{"compound": "Ir(acac)3 adsorbed on Ir(111) precovered with 3.7 CO per nm²", "system": "1.61 nm² cell, acac: acetylacetonate", "method": "r2SCAN+rVV10//rev-vdW-DF2", "remark": "the same calculation in rev-vdW-DF2 missed its lab check on clean surfaces", "adsorption energy E_ads (negative = bound) [eV]": -2.47, "ΔΔE_ads vs. clean surface (positive = weaker binding) [eV]": 0.59}
{"compound": "anatase TiO2", "space_group": "I41/amd, #141", "system": "migration of the sulfur interstitial, path: the lowest for long-range travel, charge +2", "method": "PBEsol", "remark": "not checked against measurements", "migration barrier [eV]": 0.98, "migration volume (positive if pressure raises the barrier) [Å³]": 3.3, "strain derivative of the migration barrier for biaxial strain in the (001) plane (tensile positive) [meV/%]": 74, "(∂Em/∂ε)_min over orientations, uniaxial stress along [100], tension positive [meV/%]": 3, "maximum strain derivative of the migration barrier over orientations, uniaxial stress along [100] (tensile strain positive) [meV/%]": 59}